Calculated properties

| Crystal | System | Method | Remark | C_Q (e²qQ/h) of ¹⁷O [MHz] | η (EFG) |
|---|---|---|---|---|---|
| amorphous InGaZnO4 (cooled at 270 K/ps) | O atom (bonded to 3 In and 1 Zn; 3.57 Å from the defect) at interstitial H (charge -1; as a hydroxyl; nearest metals Zn at 2.5 Å, In at 2.7 Å, Ga at 2.9 Å, In at 3.0 Å and In at 3.0 Å) | DFT (r2SCAN) | such values missed their lab check; a learned potential made the glass; it may ionize in a larger cell; metals trap two of the electrons, and in HSE06 such forms are almost never as stable as charge +1 | 3.19 | 0.74 |